Computed values

## bare Ta(110) versus amorphous SiO2 with 4.1 OH per nm², initial uptake of tricarbonyl(trimethylenemethane)ruthenium with no inhibitor, precursor at 10 Pa
transition-state theory on r2SCAN+rVV10 (no better than guessing on published processes) results
remark: this method missed its lab check on sticking probabilities; first steps on ideal surfaces, not a film's selectivity; one patch of a glass that a learned potential made; the limits are for a further step that takes 1 s or no time; the reference surface relaxed to a lower form; the slab has a lower form; this approach missed its lab check on selectivity; uptake on Ta(110) may be too high
lower limit of log10 of the uptake rate on Ta(110) over that on SiO2 (250 °C): 7.3
lower limit of log10 of the uptake rate on Ta(110) over that on SiO2 (350 °C): 7.0
upper limit of log10 of the uptake rate on Ta(110) over that on SiO2 (250 °C): 8.8
upper limit of log10 of the uptake rate on Ta(110) over that on SiO2 (350 °C): 10.3